First-principles data

Crystal & System & Method & Remark & Result \\
\hline
Sn-doped Si$_3$Ge (P-4m2, 2.08% of Si sites substituted, 7.5×10²⁰ cm⁻³) & ordered alloy, periodic array of neutral dopants, site beside 2 Si and 2 Ge, at the undoped r2SCAN lattice, site symmetry mm2, no spin-orbit coupling & LAK on r²SCAN geometries & not checked against measurements; another form is close in energy, and other methods may prefer it & energy of the conduction valley at 0.33 of the way from Γ to Z relative to the band edge (undoped host) 0.156 eV; change on doping in the energy of the conduction valley at 0.33 of the way from Γ to Z relative to the band edge -0.001 eV \\
N-doped Si$_3$Ge (P-4m2, 2.08% of Si sites substituted, 7.5×10²⁰ cm⁻³) & ordered alloy, periodic array of neutral dopants, site beside 4 Si, at the undoped r2SCAN lattice, site symmetry m, no spin-orbit coupling & LAK on r²SCAN geometries & not checked against measurements & energy of the conduction valley at 0.33 of the way from Γ to Z relative to the band edge (undoped host) 0.156 eV \\
Te-doped Si$_3$Ge (P-4m2, 6.25% of Ge sites substituted, 7.5×10²⁰ cm⁻³) & ordered alloy, neutral dopants in a periodic supercell, undoped r2SCAN lattice parameters, without SOC & DFT (r2SCAN) & not checked against measurements & energy of the conduction valley at 0.33 of the way from Γ to Z relative to the band edge (undoped host) 0.189 eV; change on doping in the energy of the conduction valley at 0.33 of the way from Γ to Z relative to the band edge 0.128 eV \\